Calculations on a Zn atom (bonded to 3 O; 3.80 Å from the defect) at an O vacancy holding one H (charge +1; as H on metal; the missing O was bonded to 1 In, 1 Ga and 1 Zn; nearest metals Ga at 1.8 Å, In at 2.3 Å, Zn at 2.6 Å, Ga at 3.3 Å and Zn at 3.5 Å) in amorphous multicomponent oxide with In, Ga and Zn cations in a mole ratio of 2:1:1 with r2SCAN (remark: such values missed their lab check; a learned potential made the glass) yield a ⁶⁷Zn quadrupole coupling constant (C_Q) of 53.1 MHz and an EFG asymmetry parameter η of 0.42.
With ωB97M-V/C-PCM//B3LYP-D4, we obtain for the aqueous cleavage of the Si-Si bond of SiH2(OH)-SiH2CH3 (a cluster model of carbon-doped silicon) by HF (3 further explicit waters, etchant at 1 mol/L, associative path) (remark: this method missed its lab check) a Gibbs free energy barrier at 25 °C (largest rise from the reactants or any preceding minimum) of 112.0 kJ/mol and a log10 of the per-bond transition state theory rate in s⁻¹ at 25 °C in 1 M etchant of -6.8.
With r2SCAN with a full core hole, we obtain for an O atom (neighbours Zn at 1.84 Å (which has 4 O), Zn at 1.87 Å (4 O), In at 2.11 Å (5 O)) in InGaZnO4 in a low-density amorphous state at 5.53 g/cm³ (defect-free, quenched sample 3, 1 eV broadening, energy scale calibrated to ZnO's measured peak) (remark: such values missed their lab check; a learned potential made the glass) a location of the 5th of 5 maxima in the O K-edge absorption cross-section of 546.7 eV.
With B2GP-PLYP-D3(BJ)//ωB97X-D3(BJ), we obtain for dissociative electron capture by gaseous GeH3Br to give GeH2Br⁻ and atomic hydrogen (remark: not checked against measurements) a thermochemical threshold at 0 K of 1.08 eV.
Calculations on an individual W atom on the (100) surface of Ir with r2SCAN+rVV10 yield a d(ad–Ir), shortest, most stable site of 2.44 Å, a vertical distance above the outermost atom of the clean surface, at the minimum-energy site of 1.58 Å, a Bader charge at the most stable site of 0.92 e and an abs(μ_spin) on the adatom (Hirshfeld, lowest site) of 0.00 Bohr magnetons.
With LC-ωPBE-D3(BJ)/SMD//B3LYP-D4 with no outer waters and a literature proton hydration energy, we obtain for the solution-phase equilibrium [WO(OH)4(H2O)]⁻ ⇄ [WO(OH)5]²⁻ + H⁺ (solvent: water) (remark: the same calculation in ωB97M-V/SMD missed its lab check; the method's mean absolute error on like measurements is 4.1 log units) an ionisation constant pKa at 25 °C of 18.2.
Calculations on Si–H bond cleavage in Si(OH)3-H by F⁻ in aqueous solution (3 further explicit waters, etchant at 1 mol/L, associative path) with PBE0-D3(BJ)/SMD//B3LYP-D4 (remark: this method missed its lab check) yield a G(reactant complex) − G(separated reactants) at 25 °C of 3.8 kJ/mol, a free energy of the Si–F bond-forming transition state TS1 relative to the isolated reactants at 25 °C of 40.3 kJ/mol, a G(first intermediate, adduct) − G(separated reactants) at 25 °C of 31.8 kJ/mol, a free energy of the second transition state (Si–H bond breaking) relative to the isolated reactants at 25 °C of 66.4 kJ/mol, a G_rel of intermediate 2 after bond scission and attachment of a new group to the center (25 °C, reference: separated reactants) of 40.4 kJ/mol and a Gibbs energy ΔG of the post-reactive complex relative to the reactants at infinite separation (25 °C) of -55.0 kJ/mol.
Calculations on an In atom (bonded to 5 O; 3.46 Å from the defect) at interstitial H (charge -1; as H on metal; nearest metals Zn at 1.6 Å, Ga at 2.2 Å, Zn at 2.7 Å, Ga at 2.9 Å and In at 3.0 Å) in amorphous multicomponent oxide with In, Ga and Zn cations in a mole ratio of 1:3:2 with LAK on r2SCAN geometries (remark: such values missed their lab check, which had only other elements; a learned potential made the glass; usually not the lowest form at this charge) yield a ¹¹⁵In quadrupole coupling C_Q (eQV_zz/h) of -291 MHz.
Calculations on the etch step (*Si)(*SiH)2SiH + H2O(g) → (*SiH)2SiH(OH) + *SiH (H2O breaking the Si-Si back bond) on Si(110) with a single hydrogen atom chemisorbed on each first-layer silicon atom (1.25 nm² cell) with HSE06-D3(BJ)//r2SCAN+rVV10 (remark: its k-points omit Γ, so the gap may be too wide) yield a calculated electronic band gap of the thin slab prior to the step, with surface states included of 2.51 eV, a slab valence band maximum (VBM) including surface states, relative to vacuum, before reaction of -5.54 eV, a slab conduction band minimum (CBM) including surface states, relative to vacuum, before reaction of -3.03 eV, a calculated energy gap Eg of the thin slab with its surface states at the transition state of 2.36 eV and a calculated bandgap of the thin slab with surface states in the adsorbed-product configuration of 2.55 eV.
Calculations on the reaction phenol → OPh* + H* (by O-H scission, opening one of the surface's Si-O bonds) on SiOCH model surface of methylated a-SiO2 (2.8 Si-CH3/nm², 1.4 OH/nm²) (1.45 nm² cell, gas at 10 Pa) with transition-state theory on r2SCAN+rVV10 (remark: this method missed its lab check on sticking probabilities; one patch of a glass that a learned potential made; the slab may have a lower form) yield an Arrhenius activation energy referenced to the adsorbed state at 250 °C of 1.07 eV, a log10 of the prefactor of the reaction from the adsorbed state in s⁻¹ at 250 °C of 12.5, a common logarithm of the forward reaction rate coefficient (per second, from the adsorbed state) at 250 °C of 2.3, a log10 of the rate constant of the reverse reaction in s⁻¹ at 250 °C of 2.1 and a log10 of the forward rate per site in s⁻¹ at 250 °C, ignoring the reverse reaction of -3.9.
Calculations on AlCpI2 adsorbed on Al/Ir-terminated IrAl(110) with r2SCAN+rVV10//rev-vdW-DF2 (remark: the same calculation in rev-vdW-DF2 missed its lab check on binding energies; some starts fell apart, so it may be short-lived) yield a harmonic Gibbs free energy of adsorption at 10 Pa and 200 °C of -2.54 eV, a harmonic Gibbs free energy of adsorption at 10 Pa and 300 °C of -2.22 eV and a harmonic Gibbs free energy of adsorption at 10 Pa and 400 °C of -1.90 eV.
Calculations on gaseous NbO(NEtMe)3 with PBE0-D3(BJ) yield a distance from the central Nb to the ligand O atom of 1.702 Å, a distance from the central Nb to the ligand N atom of 1.992 Å, an IAO partial charge of the central Nb atom of 1.50 e and a q_Bader(Nb), central atom of 2.50 e.